Calculated properties

compound; symmetry; case; method; remark; result
the reaction Al(CH3CH(CH2)CH3)Br* → AlBr* + CH3CH(CH2)CH3* on Al-terminated D023-ZrAl3(110); -; -; harmonic transition-state theory on optB88-vdW//rev-vdW-DF2; the same calculation in rev-vdW-DF2 missed its lab check on barriers; "log10 of the forward rate constant in s⁻¹ (200 °C) 7.1; log10 of the forward rate constant in s⁻¹ (300 °C) 8.0; log10 of the forward rate constant in s⁻¹ (400 °C) 8.7; log10 of the backward rate constant in s⁻¹ (300 °C, per site at unit coverages) 11.6"
low-cristobalite SiO2(101) carrying 4.9 single (Q³) SiOH groups per 100 Å²; -; "reaction O-SnBr3* + NH3 → O-SnBr2(NH2)* + HBr (co-reactant's ligand exchange; following O-H* + SnBr4 → O-SnBr3* + HBr; the grafted Sn is bonded to one O of the surface), computational cell spanning 1.63 nm^2"; r2SCAN+rVV10; this method missed its lab check on barriers; "activation barrier (from the adsorbed state) 1.52 eV; transition-state energy (relative to the separated reactants) 0.23 eV; reverse barrier (from the adsorbed products) 0.01 eV; overall barrier (largest rise from any state to a later one, desorption included) 2.00 eV"
T-phase (P42/nmc) ZrO2 (101) film with 6 layers of metal ions and vacuum on both sides; -; indexed with a = 3.6 Å, b = 3.6 Å, c = 5.2 Å, no adsorbates, Lu-doped in the first cation layer, 2 Lu on Zr sites and 1 O vacancy per 45 Å² cell; r2SCAN+rVV10; not checked against measurements; "solution energy (taking up bixbyite Lu2O3 and giving off monoclinic ZrO2) -0.365 eV per Lu; change on doping in the vacuum-level step (face near the dopants minus far face) -0.30 eV"
B4 ZnO; -; substitutional Pt impurity at the Zn site (Pt_Zn), M_tot = 0 μ_B at q = 0, M_tot = 1 μ_B at q = -1, metastable state at q = 0; DD-r2SCAN; "a lower electronic state was found; such values missed their lab check"; emission width at 0 K (hole capture at charge -1) 0.39 eV
h-BN; P6_3/mmc; Mg–vacancy complex (Mg_B–V_N), at the measured lattice, charge +1, spin 1/2, about Cs symmetry, nucleus: N with 3 B at 1.46 to 1.49 Å, 2.5 Å from the atom with the most spin, mean of 2 alike; HSE; -; "principal ¹⁴N hyperfine value (smallest in size) 1.42 MHz; principal ¹⁴N hyperfine value (middle in size) 1.58 MHz; principal ¹⁴N hyperfine value (largest in size) 2.95 MHz; core-polarization part of the isotropic ¹⁴N hyperfine coupling -0.36 MHz"
MgO; Fm-3m; As on Mg's site, neutral, 1 unpaired electron, 1e20 defects/cm³; r2SCAN + T-matrix and Boltzmann transport; "this method missed its lab check; leaves out scattering by the defect's spin or reorientation"; "lattice thermal conductivity at 300 K (with only the defect's mass change) 45.2 W/(m K); lattice thermal conductivity at 300 K (with only the defect's force-constant change) 37.6 W/(m K)"
Si_C near the 4H-SiC(11-20)/SiO2 interface; -; distance to interface 1: 6.8 Å, within 4H-SiC, site coordination: 4 Si; TASK; "one site in one model; the same calculation in HSE06 missed its lab check"; transition level above valence band of 4H-SiC (+1/0) 0.04 eV
β-Si3N4(0001) with 6.0 NH2 and 6.0 NH per nm²; -; reaction N-H* + LaCp3 → N-La(C5H5)2* + CpH (first ligand exchange), 1.50 nm² cell; r2SCAN+rVV10; -; "zero-point correction to the activation barrier (from the adsorbed state) -0.17 eV; zero-point correction to the transition-state energy (relative to the separated reactants) -0.14 eV; zero-point correction to the adsorption energy before reaction 0.03 eV; zero-point correction to the reaction energy (from the separated reactants to the separated products) -0.06 eV"
one niobium adatom on unsupported graphene with a 555–777 reconstructed divacancy; -; at the site where it adsorbs; r2SCAN+rVV10; this method missed its lab check; distance from the sheet's mid-plane 1.53 Å
ZrHfO4; Pc; C–H complex (C_O–H_i), on the O sublattice with 2 Hf and 2 Zr neighbours, average bond length 2.19 Å, total magnetization 1 μB for q = 0 and 0 μB for q = -1, in a metastable structure at q = 0; r²SCAN; "one charge is never the lowest (negative U); such barriers missed their lab check, and real ones can be far lower"; "classical capture barrier from the configuration-coordinate curves (electron capture at charge 0) 0.70 eV; Marcus capture barrier (electron capture at charge 0) 0.73 eV"
surface step CH3C(O)CHCHCHCH* + O* → CH2C(O)CHCHCHCH* + OH* on the (111) face of platinum; -; -; optB88-vdW//rev-vdW-DF2; not checked against measurements; reaction energy (each species adsorbed separately) -0.02 eV
elementary step cyclo[CH(SiCl)CHCHCHCH]_ads → Cp_ads + SiCl_ads at the silicon/titanium-terminated Ti5Si3(0001) surface; -; -; harmonic transition-state theory on rev-vdW-DF2; "this method missed its lab check on barriers; the program warned about an electronic state; only an estimate, as no saddle converged"; "log10 of the forward rate constant in s⁻¹ (200 °C) 13.0; log10 of the forward rate constant in s⁻¹ (300 °C) 13.1; log10 of the forward rate constant in s⁻¹ (400 °C) 13.1; log10 of the backward rate constant in s⁻¹ (300 °C, per site at unit coverages) 4.1"